Calculated properties

## α-quartz SiO2, Li_i, charge 0, spin 1/2, about C1 symmetry, nucleus: O with 2 Si at 1.61 to 1.63 Å, 3.29 Å from the atom with the most spin
DD-PBE0 on HSE06 geometries results
remark: this charge is never the stable one; its structure isn't quite that of the measured centre
isotropic ¹⁷O hyperfine coupling a: -12.7 MHz
axial ¹⁷O hyperfine coupling b (A∥ = a + 2b): -2.10 MHz
quadrupole coupling eQVzz/h of ¹⁷O: -5.64 MHz
net spin on the atom (in its Voronoi cell): 0.026 electrons

## baddeleyite-type HfO2, In_Hf–Va_O, charge 0, spin 1/2, on the O site with 3 Hf at a mean 2.08 Å, about C1 symmetry, nucleus: O with 2 Hf at 2.01 to 2.09 Å and 1 In at 2.12 Å, 2.12 Å from the atom with the most spin
PBEsol on HSE06 geometries results
remark: this charge is never the stable one
isotropic ¹⁷O hyperfine coupling a: -40.7 MHz
axial ¹⁷O hyperfine coupling b (A∥ = a + 2b): -6.93 MHz
quadrupole coupling eQVzz/h of ¹⁷O: -2.63 MHz
net spin on the atom (in its Voronoi cell): 0.055 electrons

## ordered Hf0.5Zr0.5O2 (Pc), Si_Hf, polar orthorhombic phase, Hf and Zr in alternate (001) planes, charge -1, spin 1/2, about C1 symmetry, nucleus: O with 1 Si at 1.67 Å, 1 Hf at 2.17 Å and 1 Zr at 2.24 Å, 1.67 Å from the atom with the most spin
r²SCAN on HSE06 geometries results
remark: in a test radical the isotropic part was over 25% off the all-electron value
isotropic ¹⁷O hyperfine coupling a: -68.0 MHz
axial ¹⁷O hyperfine coupling b (A∥ = a + 2b): -10.5 MHz

## cubic In2O3, Mn_In, charge +1, spin 3/2, on the In site with 6 O at a mean 2.18 Å, about S6 symmetry, nucleus: O with 4 In at 2.11 to 2.23 Å, 4.02 Å from the atom with the most spin, mean of 6 alike
PBEsol on HSE06 geometries results
isotropic ¹⁷O hyperfine coupling a: -0.52 MHz
axial ¹⁷O hyperfine coupling b (A∥ = a + 2b): -0.25 MHz
quadrupole coupling eQVzz/h of ¹⁷O: 1.58 MHz
net spin on the atom (in its Voronoi cell): 0.001 electrons

## rutile GeO2, N_O, charge +2, spin 1/2, about C1 symmetry, nucleus: O with 3 Ge at 1.86 to 1.90 Å, 2.49 Å from the atom with the most spin
HSE06 results
remark: this charge is never the stable one
isotropic ¹⁷O hyperfine coupling a: -1.75 MHz
axial ¹⁷O hyperfine coupling b (A∥ = a + 2b): -2.47 MHz
quadrupole coupling eQVzz/h of ¹⁷O: 7.83 MHz
field-gradient asymmetry η: 0.11
net spin on the atom (in its Voronoi cell): 0.010 electrons
net p spin on the atom (in its PAW sphere): 0.008 electrons

## monoclinic ZrO2 (P21/c), Si_Zr, charge +1, spin 1/2, about C1 symmetry, nucleus: O with 3 Zr at 2.08 to 2.17 Å, 2.71 Å from the atom with the most spin
DD-PBE0 on HSE06 geometries results
isotropic ¹⁷O hyperfine coupling a: -5.25 MHz
axial ¹⁷O hyperfine coupling b (A∥ = a + 2b): -4.99 MHz
quadrupole coupling eQVzz/h of ¹⁷O: 1.04 MHz
net spin on the atom (in its Voronoi cell): 0.027 electrons

## α-Al2O3, Sb_Al, charge -3, spin 1/2, about C1 symmetry, nucleus: O with 4 Al at 1.86 to 2.06 Å, 2.92 Å from the atom with the most spin
DD-PBE0 on HSE06 geometries results
remark: this charge is never the stable one
isotropic ¹⁷O hyperfine coupling a: -40.8 MHz
axial ¹⁷O hyperfine coupling b (A∥ = a + 2b): -6.05 MHz
quadrupole coupling eQVzz/h of ¹⁷O: 3.45 MHz
net spin on the atom (in its Voronoi cell): 0.045 electrons

## InGaZnO4 (P2/m), Se_O, Ga and Zn ordered in rows, charge +1, spin 1/2, on the O site with 2 Ga and 2 Zn at a mean 2.03 Å, about Cs symmetry, nucleus: O with 1 Ga at 1.86 Å and 2 Zn at 1.97 to 1.99 Å, 2.83 Å from the atom with the most spin, mean of 2 alike
DD-PBE0 on HSE06 geometries results
remark: this charge is never the stable one
isotropic ¹⁷O hyperfine coupling a: -37.3 MHz
axial ¹⁷O hyperfine coupling b (A∥ = a + 2b): -15.4 MHz
quadrupole coupling eQVzz/h of ¹⁷O: 4.08 MHz
net spin on the atom (in its Voronoi cell): 0.092 electrons

## wurtzite ZnO, Si_Zn–Va_Zn, charge +2, spin 1, about Cs symmetry, nucleus: O with 4 Zn at 1.95 to 1.99 Å, 3.02 Å from the atom with the most spin, mean of 2 alike
r²SCAN on HSE06 geometries results
remark: in a test radical the isotropic part was over 25% off the all-electron value
isotropic ¹⁷O hyperfine coupling a: -3.16 MHz
axial ¹⁷O hyperfine coupling b (A∥ = a + 2b): -4.33 MHz

## rutile TiO2 (P42/mnm), Va_Ti, charge -3, spin 1/2, about C1 symmetry, nucleus: O with 2 Ti at 1.75 to 1.85 Å, 2.8 Å from the atom with the most spin
DD-PBE0 on HSE06 geometries results
remark: this charge is never the stable one
isotropic ¹⁷O hyperfine coupling a: -3.85 MHz
axial ¹⁷O hyperfine coupling b (A∥ = a + 2b): -4.08 MHz
quadrupole coupling eQVzz/h of ¹⁷O: -0.81 MHz
net spin on the atom (in its Voronoi cell): 0.026 electrons

## Si2N2O (Cmc21), O_N–Va_Si, charge -2, spin 1/2, about C1 symmetry, nucleus: O with 2 Si at 1.63 to 1.67 Å, 2.63 Å from the atom with the most spin
r²SCAN on HSE06 geometries results
remark: in a test radical the isotropic part was over 25% off the all-electron value
isotropic ¹⁷O hyperfine coupling a: -2.34 MHz
axial ¹⁷O hyperfine coupling b (A∥ = a + 2b): -2.19 MHz

## cubic Y2O3 (Ia-3), vacancy of Y, charge -2, spin 1/2, on the Y site with 6 O at a mean 2.28 Å, about C1 symmetry, nucleus: O with 3 Y at 2.15 to 2.20 Å, 3.2 Å from the atom with the most spin
PBEsol on HSE06 geometries results
remark: this charge is never the stable one
isotropic ¹⁷O hyperfine coupling a: -3.28 MHz
axial ¹⁷O hyperfine coupling b (A∥ = a + 2b): -10.3 MHz
quadrupole coupling eQVzz/h of ¹⁷O: -2.01 MHz
net spin on the atom (in its Voronoi cell): 0.072 electrons